crystal  space group  theory  remark  energy relative to the Cmce phase [meV atom⁻¹]
Br  I4/mmm  PET-OMAD-S (machine-learned potential)  doubtful: it includes the strain energy of another functional's geometry  118.3
FeSi2  C2/m  HISS  -  91.59